DFT results

Q: What does r2SCAN on HSE06 geometries give for Al substituting for Zr in baddeleyite (ZrO2) (charge 0, spin 1/2, about C1 symmetry, nucleus: O with 3 Zr at 2.03 to 2.18 Å, 2.98 Å from the atom with the most spin) (remark: a lower, rearranged state exists; in a test radical the isotropic part was over 25% off the all-electron value)?
A: The ¹⁷O isotropic hyperfine coupling constant is -4.61 MHz and the oxygen-17 anisotropic hyperfine constant b, defined by A∥ = a + 2b is -4.65 MHz.

Task: estimate the r2SCAN+rVV10 result for Mg-doped monoclinic ZrO2 (P21/c) with Mg on 3.12% of cation sites and charge-compensating vacancies on 1.56% of O sites (epitaxially strained to the (111) plane of the polar phase at +3% biaxial strain, in its own lowest-energy orientation, single Zr31MgO63 SQS).
Answer: density 5.829 g/cm³ and effective infrared-active mode frequency 335 cm^-1

Q: What does r2SCAN+rVV10//rev-vdW-DF2 give for the reaction 4/3 CoAl(s) + [CoCl2]2(g) → 10/3 Co(s) + 2/3 [AlCl3]2(g) (remark: this method missed its lab check, putting depositions too far uphill)?
A: The E_elec(products) − E_elec(reactants) is -4.08 eV, the Gibbs free energy change at 200 °C for gaseous reactants and products each at 1 bar is -3.56 eV, the Gibbs free energy change at 300 °C for gaseous reactants and products each at 1 bar is -3.46 eV and the Gibbs free energy change at 400 °C for gaseous reactants and products each at 1 bar is -3.36 eV.

Q: What does r2SCAN+rVV10 give for Mg-doped monoclinic Hf0.5Zr0.5O2 (P21/c) with Mg on 3.12% of cation sites and charge-compensating vacancies on 1.56% of O sites (epitaxially strained to the (001) plane of the polar phase at +2% biaxial strain, in its own lowest-energy orientation, single Zr16Hf15MgO63 SQS) (remark: not checked against measurements)?
A: The calculated electronic band gap (counting any defect levels) is 4.30 eV.

Task: estimate the ωB97M-V//ωB97X-D3(BJ) result for gaseous B(NH2)2 (name: diamidoboron) (remark: not checked against measurements).
Answer: IE_v 7.61 eV, adiabatic ionization energy 5.65 eV, adiabatic electron affinity Eea 0.06 eV and VDE of the anion 0.25 eV

Task: estimate the scalar-relativistic r2SCAN result for an isolated pair of neutral Cd and Te atoms (lowest electronic state found, spin-unrestricted).
Answer: ⟨S²⟩ at 1.4 Å 0.00, ⟨S²⟩ at 1.5 Å 0.00, ⟨S²⟩ at 1.6 Å 0.00, ⟨S²⟩ at 1.8 Å 0.00, ⟨S²⟩ at 2 Å 0.00 and ⟨S²⟩ at 2.2 Å 0.00

Task: estimate the r2SCAN+rVV10 result for polar o-phase (Pca21) Hf0.25Zr0.75O2 containing uncompensated O vacancies at a site concentration of 4.69% (fully relaxed (zero stress), one Zr24Hf8O61 SQS realization, single ferroelectric domain, Voigt axes 1 ∥ long lattice vector and 3 ∥ P counted from fluorite).
Answer: clamped-ion piezoelectric constant e33 0.66 C/m², e33^int -2.80 C/m² and frozen-ion elastic constant C33 402 GPa

Q: What does PBE0-D3(BJ)//ωB97X-D3(BJ) give for the gas-phase dissociative electron attachment e⁻ + Hf(EtCp)(NMe2)3 → Hf(NMe2)3⁻ + EtCp (remark: not checked against measurements)?
A: The 0 K thermochemical threshold energy is 4.08 eV.